- amorphous InGaZnO4, In atom (neighbours O at 2.03, 2.13, 2.17 and 2.21 Å; H at 1.78 Å; nearest metal Zn at 3.01 Å; 1.78 Å from the defect) at an O vacancy holding one H (charge +1; as H on metal; the missing O was bonded to 3 In; nearest metals In at 2.0 Å, In at 2.1 Å, In at 2.3 Å, Zn at 3.1 Å and In at 3.1 Å): LAK ΔSCF on r2SCAN geometries (remark: not checked against measurements; a learned potential made the glass; without the cell's charged background, about 0.2 eV higher per unit of positive charge) core-level In 3d binding-energy shift (relative to its element's mean in the defect-free film) 0.01 eV